gaseous Y(NH2)(OiPr)2, name: amidodiisopropoxoyttrium by ωB97M-V without VV10//ωB97X-D3(BJ) => permanent dipole moment 0.39 D
amorphous mixed oxide of indium, gallium and zinc in the atomic proportions 2:3:1, O atom (bonded to 3 Ga; 2.64 Å from the defect) at an O vacancy with one H 3.0 Å away (charge -1; as H on metal; the missing O was bonded to 2 Ga and 1 Zn; the metals nearest to the vacant site are Zn at 1.8 Å, In at 2.0 Å, In at 2.5 Å, Ga at 3.3 Å and Ga at 3.5 Å) by HSE06 on r2SCAN geometries (remark: such values missed their lab check; a learned potential made the glass; metals trap two of the electrons, and in HSE06 such forms are almost never as stable as charge +1; includes a lasting rearrangement of the glass) => ¹⁷O C_Q 6.27 MHz
β-Ga2O3 (C2/m), Mg on Ga's site next to a vacancy of Ga, on the Ga site with 4 O neighbours at a mean 1.84 Å and the Ga site with 4 O neighbours at a mean 1.84 Å, net spin 2 μB at charge +2 and 1 μB at charge +1 by HSE06 + one-dimensional multiphonon theory (remark: the same atoms are lower as another defect; from an extrapolated curve; other routes probably dominate; such values missed their lab check badly, and real capture can be far faster) => direct nonradiative multiphonon electron capture cross section at room temperature, initial charge state +2 1.1e-22 cm², direct nonradiative multiphonon electron capture cross section at T = 150 K, initial charge state +2 3.2e-24 cm², direct nonradiative multiphonon electron capture cross section at T = 450 K, initial charge state +2 3.4e-21 cm², nonradiative electron capture coefficient at room temperature, direct multiphonon emission, for a center initially in charge state +2 2.4e-15 cm³/s, activation energy of the electron capture cross-section near 300 K, charge state +2 0.20 eV
OH-terminated α-cristobalite SiO2(101) with 4.9 single Si-OH groups per nm², band of the O-H stretch of OH bonded to Si (one mode per cell) at the reacting site before the step O-SiMe3* + SiH2(NEt2)2 → O-SiH2(NEt2)* + SiMe3(NEt2) (earlier: SiMe3(NMe2) binds at O-H and loses NMe2 as HNMe2), in-plane cell area of 1.6 nm² by r2SCAN+rVV10 => mean bond distance of the stretching bonds 0.963 Å, axial component of the bond's Cartesian interatomic force constant 48.9 eV/Å²
gas-phase exchange Ru(CH2CHCH2)2(cod) + BH3 = RuH(CH2CHCH2)(cod) + BH2CH2CHCH2, cod: 1,5-cyclooctadiene by transition-state theory with Eckart tunneling on PBE0-D3(BJ)//ωB97X-D3(BJ) (remark: not checked against measurements; one step's saddle wasn't found in DFT) => log10 k at 100 °C (high-pressure limit, k in cm³ molecule⁻¹ s⁻¹) -18.6, log10 k at 200 °C (high-pressure limit, k in cm³ molecule⁻¹ s⁻¹) -17.5, log10 k at 300 °C (high-pressure limit, k in cm³ molecule⁻¹ s⁻¹) -16.8, log10 k at 400 °C (high-pressure limit, k in cm³ molecule⁻¹ s⁻¹) -16.2
F on O's site in amorphous Ga-Zn oxide (Ga:Zn = 1:2), mean over 4 sites with 1 Ga + 2 Zn around the defect's anion, Fermi level at the conduction band minimum, against ½F2 and ½O2 by HSE06 hybrid DFT (remark: a learned potential made the glass; not checked against measurements; some of its traps are shallow in r2SCAN, and may ionise in a larger cell) => defect formation energy E^f[X^q] for q = -1 0.26 eV
InGaZnO4 glass, reaction Zn-O + H2 → Zn-H + H-O of one molecule with one Zn-O bond, local environment of one typical 1.99 Å bond: 4 O around the attacked Zn, 3 Zn and 1 In around the departing O, with angles of 107°, 108° and 126° to the bond at the latter by PBE0-D3(BJ) on r2SCAN+rVV10 geometries (remark: barely checked against measurements; a learned potential made the glass; other bonds change too; probably about 0.2 eV too low, to judge by coupled cluster on molecules; the search is unsure in glasses with a metal; reducing the cations instead may be far more favourable) => transition-state energy relative to the gas-phase molecule and pristine glass 1.54 eV, activation energy relative to the molecule's lowest-energy state next to the bond 0.78 eV
CO2 adsorbed on Ru/Si-terminated CsCl-type RuSi(110) precovered with 6.2 CO per nm², in-plane cell area 0.97 nm² by optB88-vdW//rev-vdW-DF2 (remark: the same calculation in rev-vdW-DF2 missed its lab check on clean surfaces) => ΔE_ads (negative for stable adsorption) -0.28 eV, change in adsorbate binding energy from the clean surface (positive = weakened, negative = strengthened) -0.07 eV
β-Ga2O3 (C2/m) with substitutional I_O at a concentration of 3.2×10²¹ cm⁻³ (5.56% of O sites), neutral dopants repeated periodically, site with 3 Ga neighbors of which 1 tetrahedral, r2SCAN lattice constants of the undoped host, SOC neglected by r2SCAN meta-GGA (remark: the same calculation in HSE06 missed its lab check; the mass is rough, as the band is strongly mixed) => electron optical effective mass 0.660 m₀, plasma energy Ep without background dielectric screening 2.57 eV
pristine (10-10) facet of Ru, ordered monolayer of the phosphonic acid C8H19O3P (R-PO(OH)2 → RPO3H* + ½ H2, R = octyl) by BEEF-vdW on rev-vdW-DF2 geometries (remark: this kind of calculation missed its lab check) => preferred areal density based on per-molecule energy (3.49 versus 4.36) 4.36 molecules/nm²
iridium thermal ALD on the Ir(100) surface by alternating Ir(CH2CHCH2)(CO)3 and H2O pulses, doses: 10 Pa for 2 s then 100 Pa for 10 s, with 5 s purges by a mean-field microkinetic model on RPBE//rev-vdW-DF2 (worse than guessing on published processes) (remark: this model missed its lab check; the precursor already loosens a ligand as it lands; the model has no sink for the precursor's carbon, so any that stays limits growth) => lower limit of the ALD temperature window (scanned from 50 to 400 °C) 225 °C
c-BP, Mn(i) by DD-RSH-CAM (remark: a lower state may be missing; this method missed its lab check) => maximum stable charge state 2 e, lowest charge state that is stable 0.00 e
monoclinic HfO2 (P2_1/c, No. 14), (Zr(Hf) + S(O)) complex, defect charge +2, O site with CN = 3, host d(O–Hf) = 2.04–2.14 Å by r2SCAN meta-GGA (remark: such values missed their lab check) => mean O 1s BE shift vs. defect-free bulk in the initial-state approximation (2 atoms 3.3 Å from the defect centre, higher-valued of 2 groups at this distance) 0.62 eV, initial-state O 1s core-level binding-energy shift relative to the perfect crystal (single atom 3.4 Å from the defect center, lower value of the 2 inequivalent sites at that distance) 0.35 eV, O 1s BE(defective) − BE(pristine), initial state only, single atom, higher-valued of 2 kinds of site at 3.4 Å from the defect centre 0.74 eV, initial-state chemical shift of the oxygen 1s binding energy for one atom 3.8 Å from the centre of the defect, referenced to the perfect lattice 0.37 eV, initial-state chemical shift of the oxygen 1s binding energy for one atom 4.8 Å from the centre of the defect, referenced to the perfect lattice 0.59 eV, initial-state chemical shift of the oxygen 1s binding energy for one atom 4.9 Å from the centre of the defect, referenced to the perfect lattice 0.58 eV
amorphous mixed oxide of indium, gallium and zinc in the atomic proportions 3:2:1, O atom (neighbours Ga at 1.80 Å (which has 4 O), Ga at 1.89 Å (3 O), Zn at 1.94 Å (4 O); 3.0 Å from the defect) at an O vacancy (charge 0; the missing O was bonded to 1 In, 1 Ga and 1 Zn; nearest metals Zn at 1.5 Å, Ga at 1.7 Å, In at 2.5 Å, In at 3.1 Å and Ga at 3.4 Å) by r2SCAN ΔSCF (remark: not checked against measurements; a learned potential made the glass) => EB(O 1s) − ⟨EB(O 1s, defect-free film)⟩ 0.18 eV
4H-SiC, F in an interstitial position neighboring a vanadium-on-Si substitution, 4H polytype, charge -2, spin 1, on the hexagonal site of Si, about Cs symmetry, nucleus: V with 1 F at 1.92 Å and 4 C at 2.03 to 2.09 Å, part of the defect and with the most spin by r2SCAN on HSE06 geometries (remark: not checked against measurements) => ⁵¹V nuclear quadrupole coupling constant (NQCC) 9.46 MHz
a single Na adatom on bare GaN(10-10) by transition-state theory on PBEsol (remark: the same calculation in r2SCAN+rVV10 missed its lab check on barriers; the prefactor is assumed, and may be tenfold off) => hopping rate per path in the second easiest direction at 25 °C 0.058 s⁻¹, hopping rate per path in the second easiest direction at 100 °C 48 s⁻¹, hopping rate per path in the second easiest direction at 250 °C 110000 s⁻¹, hopping rate per path in the second easiest direction at 400 °C 8.6e+06 s⁻¹